At the r²SCAN level, AuPd2Nb (Pmmn, #59) shows a Nb 4d projected DOS at the Fermi level (states/eV per Nb atom) of 1.43, a Pd 4d projected DOS at the Fermi level (states/eV per Pd atom) of 0.27 and an Au 5d projected DOS at the Fermi level (states/eV per Au atom) of 0.11.
According to r2SCAN+rVV10, Li3(TeO3)(OH) (P21/m) has a mean Bader atomic volume of lithium of 3.0 Å³, a mean Bader atomic volume of hydrogen of 2.8 Å³, a mean Bader atomic volume of tellurium of 20.0 Å³ and a mean Bader atomic volume of oxygen of 17.5 Å³.
At the r2SCAN+rVV10 level, Mo2NbTe4Se2 (R3m, #160) shows an occupied Te 5p band centre relative to E_F of -2.96 eV, a Se 4p orbital occupancy per atom of 4.3 and an occupied Se 4p band centre relative to E_F of -2.99 eV.
At the HSE06 level, PbCs2F8 (C2/m, #12) shows a theoretical smallest direct gap of 5.17 eV, a theoretical band gap in the presence of spin-orbit coupling of 5.12 eV and a theoretical spin-orbit-corrected direct band-gap energy of 5.12 eV.
According to r²SCAN, Pt3Ag2Se8 (C2/m, #12) has a minimum platinum–selenium bond distance d_min of 2.49 Å and a minimum silver–selenium bond distance d_min of 2.65 Å.
At the r²SCAN level, TbPdTl (P-62m) shows a reflectance trough wavelength of 450 nm and a R_min at the reflectivity dip of 45 %.
According to r2SCAN+U+rVV10, NiCs2ICl6 (I4/mmm, #139) has an atomic volume of 30.8 Å³ per atom.
According to r²SCAN, Y4Ir2InGe4 (C2/m) has a colour parameter L* of 75, an a* value of 1, a CIELAB yellow-blue coordinate b* of 0.00 and a CIELAB chroma of 1.